First-principles data

Within GGA-PBEsol, Al substituting for Si (site 6 of 8) in SnSi2 (space group P3m1) (1 in 32) is found to have a calculated HOMO-LUMO energy gap ΔEHL of 0.000 eV.
NbWTa2S6Se2 (space group Pm) was studied in r2SCAN meta-GGA, where its average DOS within approximately ±0.4 eV of the Fermi level equals 0.495 states/eV per atom.
A sheet of Ge₂S₂TeSe was studied in HSE06 hybrid DFT (remark: doubtful: this k-mesh is coarse for a metal), where its E_vac − EF equals 4.8 eV.
ZnHfO₃ (space group R3c, No. 161) was studied in GGA-PBE, where its me* equals 0.39 m_0.
Within GGA-PBE, a neutral Nb interstitial in TaNbO5 (space group Pm) (under +1% of biaxial strain in the (001) plane (on the ordered crystal's own axes), 28-atom cell, from the pure elements) (remark: doubtful: it includes the strain energy of another functional's geometry) is found to have a defect formation energy of 1.7 eV.
CdHgZnTe₃ (space group Cm, No. 8) was studied in MACE-MPA-0 (machine-learned potential), where its lowest optical-branch frequency at the BZ center (negative for an imaginary mode) equals 31.06 cm⁻¹.
Hg₂SSe (space group P3m1, No. 156) was studied in GGA-PBEsol, where its enthalpy of formation equals -0.2 eV/atom.
Substitutional Si on the Ge site in MnP-type PdGe (25% Si substitution) was studied in PW91, where its average DOS within approximately ±0.4 eV of the Fermi level equals 0.295 states/eV per atom.
In₂BrI (space group Amm2, No. 38) was studied in HSE06@PBE, where its calculated max. energy gap near EF equals 1.720 eV and its calculated HOMO-LUMO energy gap ΔEHL equals 1.720 eV.
MgCdZn4O6 (space group Cm) was studied in SevenNet-l3i5 (machine-learned potential), where its bulk modulus B0 equals 120 GPa.
the VAlBi (0001) surface (space group P3₁12, No. 151) (4.8 Å thick layer) was studied in GGA-PBE, where its E_vac − EF equals 3.9 eV.
The (11-20) surface of Al5P3As2 (space group R3m) (5.9 Å film) was studied in HSE06 hybrid DFT, where its ionization energy equals 5.9 eV.
Within PBE+SOC, a sheet of TaW₂S₆ (remark: doubtful: it includes the strain energy of another functional's geometry) is found to have a ΔE_mix vs. isostructural 2D WS₂ and 2D TaS₂ of 8.375 meV/atom.
the Co₂FeSi (110) surface (space group Fm3̄m, No. 225) (4.0 Å thick layer) was studied in DFT-LDA, where its average DOS within approximately ±0.2 eV of the Fermi level equals 0.844 states/eV per atom, its spin polarisation in the vicinity of the Fermi level equals -29.99 % and its max. atomic spin moment ms equals 2.789 μB.
A neutral Hf-on-Zr antisite defect (site 2 of 2) in Zr₃HfO₈ (space group Amm2, No. 38) (24-atom cell, chemical potentials of the pure elements) was studied in SevenNet-0 (machine-learned potential), where its defect formation energy equals -0.6 eV.
Al₃InO₆ (space group R3, No. 146) was studied in r2SCAN meta-GGA, where its hole effective mass mh* harmonically averaged over directions equals 2.004 m_0.